Computed values

Q: What does r2SCAN give for the coincidence interface of C54 TiSi2(001) with N-terminated wurtzite AlN(000-1) (surface meshes matched 4:9, azimuthal rotation 0.1°, epitaxial strains in AlN of 2.5% and 1.9%, Miller indices for a < b < c) (remark: an idealized interface; a lower structure may exist)?
A: The minimum interfacial Si-Al distance is 2.66 Å, the minimum interfacial Si-N distance is 1.81 Å, the minimum interfacial Ti-Al distance is 2.98 Å and the minimum interfacial Ti-N distance is 2.06 Å.